Simulation summary

Formula	Symmetry	Case	Functional	Remark	Charge-state +5 formation energy (E$_F$ at the VB maximum) [eV]	Charge-state +3 formation energy (E$_F$ at the VB maximum) [eV]	Defect formation enthalpy with the Fermi energy at midgap [eV]
ordered Ga$_{0.125}$Al$_{0.875}$N	Cm	point defect $\mathrm{Ta_{i}}$, chemically ordered alloy, growth conditions giving the lowest formation energy, Δμ(Ta) = -1.4 eV with respect to elemental Ta	r2SCAN with HSE06 band edges	a lower state may be missing; an unsure finite-size correction; not checked against measurements	-0.15	2.76	10.61